Computed values

[DFT-r2SCAN] trigonal Zn3MnS4 [P3m1, no. 156], at T = 600 K: phonon thermal conductivity (κph) = 8.5 W/m-K, isotopically pure lattice thermal conductivity = 8.6 W/m-K, lattice thermal conductivity at a crystallite size of 100 nm = 4.5 W/m-K, thermal diffusivity due to phonons = 4.2 mm²/s, heat capacity at constant volume (Cv) = 2.01 MJ/(m³ K), heat-capacity-weighted anharmonic linewidth (% of frequency) = 4.0
[DFT-r2SCAN] orthorhombic Ca3P4 [Fdd2, no. 43], at T = 600 K: intragrain lattice thermal conductivity along a for a grain size of 100 nm = 1.5 W/m-K, b-axis lattice thermal conductivity of a single 100 nm grain = 1.5 W/m-K, c-axis κph within one 100 nm crystallite = 1.5 W/m-K
[DFT-r2SCAN] trigonal MgTiTeO6 [P-31c, no. 163], at T = 600 K: phonon thermal conductivity (κph) = 3.6 W/m-K, isotopically pure lattice thermal conductivity = 3.6 W/m-K, lattice thermal conductivity at a crystallite size of 100 nm = 2.9 W/m-K, thermal diffusivity due to phonons = 1.1 mm²/s, heat capacity at constant volume (Cv) = 3.38 MJ/(m³ K), heat-capacity-weighted anharmonic linewidth (% of frequency) = 4.9
[DFT-r2SCAN] CsNbB2O6 [Pmn21]: dominant Raman mode frequency = 678 1/cm, percentage contribution of the strongest mode to the total integrated Raman intensity = 62, Raman efficiency (strongest line) = 830 ×10⁻⁹ per cm per sr, differential Raman cross section per unit volume summed over all lines = 1300 ×10⁻⁹ per cm per sr, average ion-clamped dielectric constant = 3.23
[DFT-r2SCAN] trigonal Mg2SiO4 [P-3m1, no. 164], at T = 600 K: wavenumber below which modes carry 50% of the heat in a polycrystal with 100 nm grains = 152 1/cm, wavenumber below which modes carry 90% of the heat in a polycrystal with 100 nm grains = 469 1/cm
[HSE06 + spin-orbit coupling] anhydrite (CaSO4) [Cmcm], holes: maximum PF/τ at room temperature = 16 ×10¹⁰ W/(m K² s), maximum PF/τ at 600 K = 32 ×10¹⁰ W/(m K² s), maximum PF/τ at 900 K = 38 ×10¹⁰ W/(m K² s)
[DFT-r2SCAN] tetragonal CaRh2P2 [I4/mmm, no. 139]: maximum phonon wavenumber = 409 1/cm, average phonon frequency ⟨ω⟩ = 213 1/cm, Debye temperature θD from the average phonon frequency = 409 K, widest gap in the phonon density of states = 9 1/cm, E_ZPE = 39.6 meV per atom, constant-volume specific heat (Cv, 298 K) = 0.368 kJ/(kg K)
[DFT-r2SCAN] BaSO4 [Pnma]: one-dimensional rms displacement of Ba atoms at 298 K = 0.106 Å, one-dimensional rms displacement of S atoms at 298 K = 0.095 Å, one-dimensional rms displacement of O atoms at 298 K = 0.133 Å